Computed values

r²SCAN run on MnGaSn (space group I4/mmm, No. 139), (110) surface plane, terminated by half a plane of Mn over GaSn finished: mean of the two principal surface stresses (tension positive) = 0.1 N/m